Computed values

Calculations on Co2Cu2Ni3 (Cm) with HISS yield a density of states within about 0.2 eV of the Fermi level of 0.191 states/eV per atom, a spin polarisation near the Fermi level of 6.36 % and a largest spin moment on one atom of 2.372 μB.
With r²SCAN, we obtain for CaMgAl4 (F-43m) a bulk modulus of 64 GPa.